Calculated properties

Formula; Space group; Case; Functional; Remark; Result
CaZrIr2; P4/mmm; (001) in-plane biaxial strain of -4.5%; MACE-MPA-0 (machine-learned potential); -; volume 18.6 Å³/atom
LiHg2BSe4; I-4; (001) in-plane biaxial strain of +3%; PBE0; -; volume 23.4 Å³/atom
Zr5Ni3; P4/mmm; -; DFT-PBEsol; -; "density 7.517 g/cm³; mean distance to the nearest neighbour 2.750 Å; lattice constant a 3.170 Å; lattice constant c 13.90 Å; mean distance from the Zr site to its first shell of neighbours 3.013 Å"
RhIn2; Cmc21; -1.5% axial strain in the [001] direction; DFT-r2SCAN; -; "longest distance from In to its first shell of neighbours 2.718 Å; mean transverse strain 0.630 %"
Y6Pd2LiZn3; I4mm; -; GAM; -; volume 23.6 Å³/atom
YCuIn3; I4mm; -; MS-PBEl; -; density of states within about 0.2 eV of the Fermi level 0.215 states/eV per atom
TiAu4Ag; C2/m; -; DFT-PBEsol; -; "density 15.65 g/cm³; mean distance to the nearest neighbour 2.800 Å; lattice constant a 4.884 Å; lattice constant b 8.534 Å; lattice constant c 4.904 Å; β of the conventional cell 101.5 °"
Zr6WPt; I4/mmm; pressure: 3 GPa; PET-OMAD-S (machine-learned potential); without LO-TO splitting; highest zone-center phonon frequency 198 cm-1
In5AlAs3Bi3; P3m1; -1% axial strain in the [11-20] direction; revPBE0; -; calculated smallest direct gap 0.535 eV
InGaNAs; R3m; -2% biaxial strain in the (0001) plane; DFT (LDA); -; calculated band gap 0.00 eV
Zn2Ga2Sn; P-3m1; in the unit cell of Au2Ga2Sn; DFT-r2SCAN; -; calculated band gap 0.00 eV
NaAgIn2S2Te2; C2; -; DFT-HSE06; -; lowest optical phonon at the zone centre (negative if imaginary) 35.84 cm⁻¹
CPb3; P3m1; -; DFT-PBEsol; without LO-TO splitting; highest zone-center phonon frequency 494 cm-1
SrPt2ZnGa; I-4m2; -; DFT-PBEsol; -; phonon-limited resistivity at 300 K 14.8 μΩ cm
Zr2ZnN; Cmcm; -; DFT-PBEsol; without LO-TO splitting; highest zone-center phonon frequency 549 cm-1
CoAgTe4; P2/m; -; DFT-HSE06; -; bulk modulus 35 GPa
antifluorite Li2Te; Fm-3m; -1% biaxial strain in the (001) plane; DFT-HSE06; without LO-TO splitting; highest zone-center phonon frequency 310 cm-1
SrYAuSe3; Cmcm; -; HISS; doubtful; mean electron effective mass 0.77 m_e
Sc4In2O; I4/mmm; -; DFT-PBEsol; -; volume 19.9 Å³/atom
Sc2Cd2C; R-3m; -; vdW-DF-cx; -; calculated band gap 0.00 eV
ordered Mg0.4Cd0.6S; R-3m; -; GW (G₀W₀@r2SCAN); -; calculated band gap 1.87 eV
Sc4Bi2AsTe; Cmmm; -; HISS; -; calculated band gap 0.00 eV
C16 Zr2Ni; I4/mcm; -; PBEsol+DMFT; -; "largest lasting moment of a d shell in the paramagnet 0.044 μB; largest instantaneous moment of a d shell 1.039 μB; mass enhancement of the quasiparticles 1.049"
CsAuTe; Cmcm; -; PBEsol+D3(BJ); -; "mean electronic relative permittivity 5.712; long-wavelength refractive index (mean over directions) 2.390"